Task: estimate the PBEsol result for the (1 1 0) face of tetragonal MoRu3Al2 in No. 123 (8.4 Å slab).
Answer: work function 4.8 eV

Task: estimate the HSE06 result for a substitutional lead impurity at the tin site (Pb_Sn) in trigonal Ta6CoSn2 in No. 157 (substituted fraction x = 1/6).
Answer: D(E) averaged from about 0.4 eV below to about 0.4 eV above EF 0.432 states/eV per atom

Task: estimate the MACE-MPA-0 (machine-learned potential) result for a substitutional vanadium impurity at the tantalum site (site 2 of 3) in trigonal TiTa5Al2C4 in No. 164 (substituted fraction x = 1/20).
Answer: energy of substitution 0.0 eV

Task: estimate the mBEEF result for a neutral silicon vacancy defect (Vac_Si) (site 4 of 6) in triclinic SnSi3 in No. 1 (supercell of 32 atoms, under silicon-rich conditions) (remark: doubtful: it includes the strain energy of another functional's geometry).
Answer: defect formation energy 3.0 eV

Task: estimate the r2SCAN result for Se substituting for As (site 1 of 2) in Al3PAsSb in P3m1 (1 in 8) (remark: doubtful).
Answer: energy of substitution 0.5 eV

Task: estimate the PBEsol result for the (010) surface of Sr2ZnPBi in P21/m (4.5 Å film).
Answer: surface energy σ 0.7 J/m^2

Q: What does PBEsol give for a substitutional lutetium impurity at the hafnium site (Lu_Hf) in rocksalt hafnium(III) nitride (substituted fraction x = 1/27)?
A: The D(E) averaged from about 0.4 eV below to about 0.4 eV above EF is 0.272 states/eV per atom.

Q: What does PBEsol give for tetragonal Sc2AgGa in No. 123?
A: The elastic tensor component C13 is 79.99 GPa, the elastic tensor component C33 is 115.9 GPa, the elastic tensor component C44 is 63.22 GPa, the Poisson's ratio (Hill) is 0.308, the longitudinal sound velocity vl (polycrystalline) is 4.886 km/s and the transverse elastic wave velocity in the polycrystal is 2.572 km/s.

Q: What does HISS+SOC give for the (11-20) face of rhombohedral MgPb3S2Se2 in No. 160 (8.2 Å slab)?
A: The electron affinity is 3.5 eV.

Task: estimate the HSE06+D3(BJ) result for monoclinic InGa2Te3 in No. 8.
Answer: calculated smallest valence-to-conduction band gap at the same k-point 1.456 eV and hole effective mass (harmonic mean over directions) 0.339 m_e

Q: What does PET-OMAD-S (machine-learned potential) give for In5AsSb4 in R-3m?
A: The atomic volume is 26 Å³/atom.

Task: estimate the GW (G₀W₀@r²SCAN) result for a substitutional lead impurity at the silicon site (Pb_Si) in K2NiF4-type calcium orthosilicate (substituted fraction x = 1/5).
Answer: calculated largest energy gap near the Fermi level 5.306 eV and calculated energy gap between occupied and unoccupied states 5.306 eV

Q: What does PBEsol give for rhombohedral BaPt2In in No. 166 (remark: without LO-TO splitting)?
A: The top zone-centre optical mode is 189 cm^-1.

Task: estimate the HSE06 result for a substitutional tellurium impurity at the selenium site (Te_Se) in rhombohedral AISe in No. 166 (substituted fraction x = 1/26) (remark: doubtful: it includes the strain energy of another functional's geometry).
Answer: energy of substitution 0.5 eV

Q: What does PBEsol give for a thin (010)-oriented layer of MgTiAu4 (~9 Å slab cut parallel to {001} of the tetragonal parent structure, with Hg occupying the outermost Au sites)?
A: The average nearest-neighbor distance is 2.811 angstrom, the vertical height h between the lowest and highest atoms is 7.699 angstrom and the nearest-neighbor distance between a substituted site and the rest of the film is 2.921 angstrom.

Q: What does PBEsol+SOC give for K2Pd3Te4 in Fmmm (remark: doubtful: the gap is so narrow that the bands may be crossed or inverted)?
A: The calculated smallest valence-to-conduction band gap at the same k-point is 0.288 eV.

Task: estimate the optPBE-vdW result for trigonal Cs2NaFeH6 in No. 164 (remark: doubtful: it includes the strain energy of another functional's geometry).
Answer: ΔHf -0.2 eV/atom

Task: estimate the LDA result for a substitutional lanthanum impurity at the niobium site (La_Nb) in cubic Laves phase NbCo2 (substituted fraction x = 1/8).
Answer: D(E) averaged from about 0.4 eV below to about 0.4 eV above EF 1.428 states/eV per atom

Task: estimate the LDA result for the (0 1 0) face of orthorhombic sodium ozonide in No. 44 (13.5 Å slab).
Answer: work function 5.5 eV

Q: What does PBEsol give for SrCaMg5Ag in Pm?
A: The D(E) averaged from about 0.4 eV below to about 0.4 eV above EF is 0.552 states/eV per atom.

Q: What does r2SCAN give for MgFePO5 in P1?
A: The largest local spin magnetic moment μ_spin is 3.886 μB.

Q: What does HSE06 give for cubic silver tetracyanoborate in No. 215?
A: The median energy of optical transitions is 10.55 eV.

Q: What does PET-OMat-S (machine-learned potential) give for monoclinic HfZrCoAs in No. 11?
A: The wavenumber of the lowest-lying optical phonon at the Brillouin zone centre (negative if imaginary) is 86.65 cm^-1.

Task: estimate the r2SCAN result for tetragonal WRh3Al2 in No. 123.
Answer: incompressibility 248 GPa